Computed values

Task: estimate the EAM (force field) result for Mo5W3 [C2/m, No. 12].
Answer: average volume per atom 15.8 Å^3/atom